* Cr6CN2 (#162), dilute Nb_Cr defect: r²SCAN (remark: with a chemical potential of 0.0 eV for the replaced atom) E_sol relative to the pure solute element -0.30 eV
* In2Nb3Se4S2 (P-6m2): r2SCAN+rVV10 layer exfoliation energy 16.8 meV/Å^2, E_exf 16 meV atom⁻¹, E_exf (lower-energy stacking) 26.3 meV/Å^2, single-layer electronic density of states at the Fermi energy 0.31 per eV per atom, monolayer work function 5.74 eV
* LuCu2 (001) (#74), outermost layer 2 Cu, subsurface Lu: r²SCAN outward displacement of the outermost Cu atoms relative to the slab centre -0.07 Å
* La3N2 (#164): r2SCAN+rVV10 E_form -1.29 eV atom⁻¹
* CrV3O10 (#115): r2SCAN+U+rVV10 net magnetisation M of the isolated layer 1 μB per formula unit, geometric thickness of one layer (without vdW radii) 2.12 Å, strain ε of the layer when freed from the bulk -0.9 %, layer-to-layer distance in the crystal 4.08 Å, d_min (interlayer, atom to atom) 2.50 Å
* NiPdSi (0001) (#189), outermost layer Pd3Si, subsurface Ni3Si2: r²SCAN WF 4.74 eV
* Sr2MgReO6 (I4/m), (100) surface, ending in O over O: r²SCAN specific surface energy 1.16 J m-2
* C6H5Br3Se (C2/c), (010) surface, ending in 2 H over 2 H, 4 C, C2H2, C2H2 and 4 C: r2SCAN+rVV10 specific surface energy 0.12 J m-2
* SmBr3 (010) (#63), outermost layer Br, subsurface 2 Br, from the bulk band edges: HSE06 (remark: 4f levels left out) E_vac − E_VBM 7.48 eV
* emplectite BiCuS2 (100), outermost layer S, subsurface S and Bi2Cu2: r2SCAN+rVV10 specific surface energy 0.56 J m-2
* cubic K2TeCl6 (311), outermost layer Cl (out of KCl3), subsurface KCl2 (out of KCl3) and Te, from the bulk band edges: r2SCAN+rVV10 E_vac − E_VBM 6.58 eV
* NiPd2Te2 (#72), isolated Si impurity: r²SCAN (remark: it replaces Te; with a chemical potential of -0.4 eV for the replaced atom) E_sol relative to the pure solute element -0.61 eV
* Ge0.75Ru0.25O2 (#136), random solid solution: r²SCAN E_form -1.64 eV atom⁻¹
* Sr6Mg23 (Fm-3m), (110) surface, ending in 2 Mg over 2 Sr: r²SCAN WF 3.23 eV
* h-BN (P63/mmc), Sb on B's site: r2SCAN+rVV10 with HSE06 band edges (2+/+) CTL above the VBM 0.15 eV, (2+/+) CTL below the CBM 5.37 eV, (+/0) CTL above the VBM 0.70 eV, (+/0) CTL below the CBM 4.82 eV, (0/2-) CTL above the VBM 4.82 eV, (0/2-) CTL below the CBM 0.70 eV
* Cu2InBSe4 (#82), v_Cu defect, site 2c at 0 0.5 0.25, in the growth that favours it most: r2SCAN with HSE06 band edges formation energy with the Fermi level at midgap -0.41 eV
* SrMg3TiN4 (#88), Al_Mg defect, site 16f at 0.02 0.41 0.06, in the growth that favours it most: r2SCAN with HSE06 band edges formation energy with the Fermi level at midgap -0.33 eV
* K4SnO4 (#2), F_O defect, site 2i at 0.03 0.8 0.88: r2SCAN with HSE06 band edges (remark: further charges may be stable) (+/-) CTL above the VBM 3.16 eV, (+/-) CTL below the CBM 0.85 eV
* ordered GeTe0.8S0.2 (010) (#44), outermost layer GeTe, subsurface Te: r2SCAN+rVV10 tensile surface stress τ averaged over in-plane directions -0.3 N/m
* Nb2NiRuSn2 (#122), v_Nb defect: r2SCAN with HSE06 band edges number of singly occupied orbitals in the 0 charge state 1, number of singly occupied orbitals in the -2 charge state 1
* chalcopyrite MgSnSb2, Sb_Sn defect, in the growth that favours it most: r2SCAN+rVV10 with HSE06 band edges formation energy in the +1 charge state with the Fermi level at the valence band maximum 0.30 eV, formation energy in the 0 charge state with the Fermi level at the valence band maximum 1.00 eV, formation energy in the -1 charge state with the Fermi level at the valence band maximum 2.13 eV
* Tm4O4(BO3)Cl (P21/c), Zr on Tm's site, site 4e at 0.07 0.62 0.41: r2SCAN with HSE06 band edges ZPL energy for hole capture by the 0 charge state 5.24 eV, Franck–Condon shift for hole capture at charge 0 1.14 eV, mean phonon energy ħω for hole capture at q = 0 65 meV, lower limit of the Huang-Rhys parameter for hole capture at q = 0 17.6, classical hole capture barrier from the configuration coordinate diagram (initial charge 0) 3.69 eV, PL peak position for radiative hole capture by the 0 charge state 4.10 eV
* 4H-SiC (P63mc), P on Si's site next to vanadium (V, which isn't a vacancy) on Si's site: HSE06 binding energy (positive means attraction) for P_Si^{+} + V_Si^{+} -> (P_Si–V_Si)^{2+} -0.45 eV, binding energy (positive means attraction) for P_Si^{+} + V_Si^{0} -> (P_Si–V_Si)^{+} 0.08 eV, binding energy (positive means attraction) for P_Si^{+} + V_Si^{-} -> (P_Si–V_Si)^{0} 0.54 eV
* linnaeite (Co3S4), (100) face, outermost layer Co, subsurface 2 S and, on the other side, outermost layer 2 S, subsurface 2 Co: r²SCAN γ_avg 0.95 J m-2, isotropic part of the mean tensile surface stress -0.4 N/m